First-principles data

Compound & Symmetry & System & Functional & WF [eV] \\
\hline
Fe4CoIn2 & R-3m & (0001) surface & r2SCAN & 4.31 \\